InGaZnO4 [P2/m], vacancy of Zn, Ga and Zn ordered in rows, charge +1, spin 1/2, about C1 symmetry, nucleus: Ga with 5 O at 1.86 to 2.07 Å, 2.88 Å from the atom with the most spin
functional: r2SCAN on HSE06 geometries
remark: the state is in doubt; the isotropic part lacks core polarization; in a test radical the isotropic part was over 25% off the all-electron value
isotropic ⁶⁹Ga hyperfine coupling a: -40.8 MHz
axial ⁶⁹Ga hyperfine coupling b (A∥ = a + 2b): 0.71 MHz